Simulation summary

Formula  Space group  Method  a-axis length [Å]  b [Å]  c lattice constant [Å]  Crystallographic density D_x [g/cc]  Mean nearest-neighbour distance [Å]
Hg8SeTe7  Pmm2  r²SCAN  4.623  9.253  13.02  7.681  2.807